{"compound": "amorphous Zn2SiO4 network", "system": "reaction Zn-O + H2 → Zn-H + H-O of one molecule with one Zn-O bond, site: one bond selected for low TS energy, length: 3.36 Å, attacked Zn neighbours: 3 O, leaving O neighbours: 1 Si + 2 Zn, angles to the bond at O: 65°, 113°, 139°", "method": "rev-vdW-DF2 on r²SCAN+rVV10 geometries", "remark": "not checked against measurements; a learned potential made the glass; other bonds change too; the search is unsure in glasses with a metal; counted from a lower form of the glass", "reactant complex energy with respect to the isolated molecule and the empty glass [eV]": -0.21}